DFT results

Crystal, Symmetry, System, Method, Mean in-plane stress (negative in compression) [GPa]
rhombohedral CdZnSn2O6, R3, under biaxial strain of -2.25% in the (10-10) plane, PBEsol, -5.091
alpha-silicon nitride, P31c, under biaxial strain of -1.5% in the (0001) plane, PBE, -7.217
four-layer hexagonal barium ruthenate, -, under biaxial strain of +1% in the (0001) plane, PBEsol, 2.413
KLaNBr, R3m, +0.8% biaxial strain in the (11-20) plane, PBEsol, 0.614